| crystal | system | functional | remark | Zr 3d5/2 relative binding energy (substrate line set to zero) [eV] |
|---|---|---|---|---|
| clean monoclinic ZrO₂(1̄11) surface | surface Zr atom (bonded to 7 O; 1.4 Å below the adsorbate-free surface's top heavy atom) beside reacted ClF3 (split into ClF (on O and Zr) and 2 × F (on Zr)), 0.75 nm⁻² coverage | PBEsol ΔSCF on r2SCAN+rVV10 geometries | its lab check passed, but had no case like this; other products may be lower; less sure for a transition metal in a compound | 0.02 |